Calculated properties

## the reaction CO2* → CO* + O* on Ru(0001) precovered with 11.8 O per nm², 1.02 nm² cell
rev-vdW-DF2 results
remark: this method missed its lab check on clean surfaces' barriers
activation barrier from the adsorbed reactant: 1.36 eV
reverse activation barrier from the separately adsorbed products: 1.47 eV
energy of the transition state relative to the gas-phase reactant: 1.15 eV